Computed values

hybrid DFT (HSE06) run on HfZr3CN3 (P4/mmm) finished: V/N = 12.0 Å³ per atom
DFT (LDA) run on CoPt5 (P4/mmm) finished: net magnetization = 0.43 μ_B/atom
vdW-DF2 run on Sn3Co8Cu4Si (R-3m), at 8 GPa finished: net magnetization = 0.01 μ_B/atom
DFT (PBEsol) run on LuCr2Ga2 (I4/mmm) finished: mass density = 8.628 g cm⁻³, average nearest-neighbor distance ⟨dNN⟩ = 2.566 Å, a = 3.717 Å, c = 11.66 Å, average Lu-site bond length (8 nearest neighbors) = 2.900 Å
DFT (LDA) run on Al3Ag2CuY3 (P-62m) finished: average DOS within approximately ±0.2 eV of the Fermi level = 0.541 states/eV per atom
DFT (PBEsol) run on Al6AsN5 (P31m) finished: Voigt–Reuss–Hill shear modulus = 93.14 GPa, E_Hill = 235.4 GPa, elastic stiffness c11 = 298.3 GPa, elastic stiffness c12 = 114.6 GPa, elastic stiffness c13 = 86.66 GPa
DFT (PBEsol) run on MgHg2Te3 (Cmc21) finished: electron band mass = 0.04 mₑ
DFT (r2SCAN) run on SrSbS4 (P-1) finished: calculated Eg = 0.97 eV